- cubic Mg2Sc6N (Fm-3m): r2SCAN meta-GGA D_calc 2.888 g/cc, average nearest-neighbor distance 2.445 Å, lattice parameter a 9.143 Å, mean distance between the nitrogen site and the 6 closest atoms 2.220 Å